With PBEsol, we obtain for ScPt2Zn3 (P6/mmm) (+1% biaxial strain in the (0001) plane) a softest optical mode frequency at q = 0 (negative if unstable) of 38.48 1/cm. Calculations on CaSnSeO₆ (P312) with PBEsol yield a softest optical mode frequency at q = 0 (negative if unstable) of 124.6 1/cm, a ⟨ε∞⟩ of 3.755, a n∞ (orientational average) of 1.938 and a refractive index difference ne − no of -0.206.